Computed values

## (001)-oriented tetragonal Sc₂CoAl₄Ge₂ surface (space group #139), Sc termination above Ge
DFT (r2SCAN) results
WF: 3.23 eV

## (310)-oriented tetragonal Mg₂FeIr₅B₂ surface (space group #127), Mg termination above Mg and B
DFT (r2SCAN) results
WF: 4.79 eV

## (112̄0)-oriented hexagonal Nb₃Se₄ surface (space group #176), half a layer of Se termination above Nb
DFT (r2SCAN) results
WF: 4.74 eV

## (100)-oriented L10 VIr surface, V termination above Ir
DFT (r2SCAN) results
WF: 3.83 eV

## ScCo3Si2 (space group P6/mmm), (0001) surface, ending in 3 Co over ScSi2
DFT (r2SCAN) results
WF: 4.64 eV

## (001)-oriented monoclinic CeYb₃S₆ surface (space group #11), S termination above Yb
r2SCAN+rVV10 results
WF: 5.65 eV

## (010)-oriented orthorhombic Pt₅Ga₃ surface (space group #65), half a layer of Pt termination above Ga
DFT (r2SCAN) results
WF: 4.54 eV

## hexagonal Ca₅V₃O₁₂(O₂) (space group #176), (101̄1) surface, O (out of 4 O) termination above half a layer of Ca, half a layer of O and CaVO
DFT (r2SCAN) results
WF: 4.24 eV

## (201)-oriented orthorhombic Ca₃Bi₂O₇ surface (space group #36), half a layer of Bi termination above Ca
DFT (r2SCAN) results
WF: 3.69 eV

## (110)-oriented cubic Sc₆Ir₇Al₁₆ surface (space group #225), Sc₂Ir₃Al₈ termination above 2 Al
DFT (r2SCAN) results
WF: 4.54 eV

## Na14LiBa14N6 (space group Fm-3m), (111) surface, ending in 3 Na over Ba
DFT (r2SCAN) results
WF: 2.45 eV

## (110)-oriented orthorhombic BaMn₃(PO₄)₃ surface (space group #74), half a layer of Mn termination above O
DFT (r2SCAN) results
WF: 4.87 eV